Calculated properties

Within DFT-r2SCAN, beta-MoSi2 in P6222 is found to have a modulus of rigidity of 165 GPa and an E-modulus of 397 GPa. Experimentally, MoSi2 (I4/mmm) has a shear modulus of 191 GPa and a Young's modulus of 407 GPa (ceramic, sintered).
monoclinic Ca4CoNi2C5 in No. 12 (gap: own, wavelength: 193, period: 100, width: 30, height: 150) was studied in r²SCAN+rVV10, with independent particles, where its refractive index n of the film at 193 nm equals 1.69 and its extinction coefficient k of the film at 193 nm equals 1.26.
tetragonal MgHg2Cd2Te5 in No. 119 was studied in perturbation theory (r²SCAN), where its high-frequency dielectric constant used as input to AMSET equals 8.8.
tetragonal CaAu2O4 in No. 88 (temperature: 300) was studied in DFT-HSE06, where its lattice thermal conductivity along the c axis at 300 K (BTE, HSE06) equals 10.10 W/m-K.
a (100)-oriented tetragonal Pt2MnAl surface in No. 139 was studied in DFT-r2SCAN, where its surface formation energy equals 1.29 J/m².
Within DFT-HSE06, tetragonal Al2SiS in No. 122 is found to have a calculated minimum vertical gap between the valence and conduction bands of 2.15 eV.
tetragonal DyCo2Ge2 in No. 139 was studied in DFT-r2SCAN, where its bulk modulus equals 126 GPa.
monoclinic AgMg2InS4 in No. 8 was studied in AMSET without the carriers' screening of phonons (r²SCAN's bands fitted to HSE06's, with spin-orbit coupling), where its electron mobility at 600 K (AMSET) equals 42 cm²/Vs, its peak n-type thermoelectric power factor S²σ at 600 K from AMSET equals 2.9 μW/(cm K²), its S (AMSET, n_e = 10¹⁹ cm⁻³, T = 600 K) equals -213 μV K⁻¹, its maximum figure of merit zT under electron doping at 600 K using an assumed lattice thermal conductivity equals 0.15, its second-best-axis μ_n at 600 K computed with AMSET equals 41 cm²/Vs and its intrinsic electron–polar-phonon scattering rate at 600 K equals 153.5 per ps.
Within DFT-r2SCAN, cubic FeCo3Ge in No. 198 is found to have a formation energy from the elements of 0.08 eV per atom.
hexagonal Ru3Os in No. 194 was studied in DFT-r2SCAN, where its transport spin polarization (negative if minority spins dominate) equals 0.00 %, its smallest principal value of the plasma frequency tensor equals 6.60 eV, its intraband plasma frequency maximised over crystal directions equals 7.63 eV, its ρλ equals 6.5 10⁻¹⁶ Ω m², its ρλ figure of merit along the optimum axis equals 6.1 10⁻¹⁶ Ω m² and its product of bulk resistivity and mean free path along the least favourable axis equals 7.6 10⁻¹⁶ Ω m².
a (001)-oriented orthorhombic BaCdS2 surface in No. 62 was studied in r²SCAN+rVV10, where its surface formation energy equals 0.69 J/m².
tetragonal Be2GeSiN4 in No. 82 was studied in DFT-r2SCAN, where its modulus of rigidity equals 170 GPa and its E-modulus equals 407 GPa.
tetragonal ScAsS in No. 129 was studied in DFT-r2SCAN, where its mass density equals 4.62 g/cm3, its decomposition energy (negative if stable) equals 59 meV atom⁻¹, its crystal binding energy relative to isolated atoms equals 4.80 eV per atom and its total DOS at the Fermi energy equals 0.08 per eV per atom.
Within DFT-r2SCAN, trigonal MgMn2As2 in No. 164 is found to have a percentage of the positive CTE contribution offset by negative-Grüneisen modes at 300 K (r2SCAN) of 0.00 %.
Within DFT-r2SCAN, AcTiO3 in Pm-3m is found to have a bulk modulus of 184 GPa.
Within r²SCAN+U+rVV10, orthorhombic Li2Mn2Si2O7 in No. 40 is found to have a largest site-resolved magnetic moment of 3.99 μ_B, a magnetisation μ_0M of 0.00 T and an energy of the lowest non-ferromagnetic order relative to the ferromagnetic state of -18 meV per magnetic atom.